Simulation summary

AlGa2Ag6 (P-1) by r2SCAN → lightness (L*) 89, CIELAB a* 0.00, b* 1, C* (CIELAB color) 1
Y2InSn (P4/mmm) by r2SCAN → bandgap calculated with spin–orbit coupling (SOC) 0.00 eV
C2H9AsN4O4S (P-1) by r²SCAN+rVV10 → arsenic 4p occupation number per atom 1.2, VBM-referenced center of mass of the occupied As 4p partial DOS -5.76 eV, oxygen 2p occupation number per atom 5.0, VBM-referenced center of mass of the occupied O 2p partial DOS -3.56 eV, nitrogen 2p occupation number per atom 3.9, VBM-referenced center of mass of the occupied N 2p partial DOS -5.67 eV
SrZn2Sn2 (P4/nmm) by r2SCAN → Fermi-level density of states 0.21 per eV per atom
Co3Dy2Si5 (Ibam) by r2SCAN → dysprosium 5d density of states at the Fermi energy per eV per dysprosium atom 0.46, cobalt 3d density of states at the Fermi energy per eV per cobalt atom 0.72, silicon 3p density of states at the Fermi energy per eV per silicon atom 0.22
C15H14BrMnN2O3S (P-1) by r²SCAN+rVV10 → electron density-of-states effective mass 8.8 mₑ, Nc at 300 K 6.5e+20 cm⁻³, CB1–CB2 separation 0.09 eV, hole effective mass 44 mₑ, m*_DOS,h 11 mₑ, Nv at 300 K 8.7e+20 cm⁻³
Al2Ga5Zn2 (P-1) by r2SCAN → single-crystal elastic constant C45 2.2 GPa, single-crystal elastic constant C46 -4.3 GPa, single-crystal elastic constant C56 1.3 GPa
C18H10F2N2O4 (P-1) by r²SCAN+rVV10 → mean C Bader volume 9.0 Å3, mean H Bader volume 5.3 Å3, mean O Bader volume 17.4 Å3, mean N Bader volume 13.3 Å3, mean F Bader volume 15.2 Å3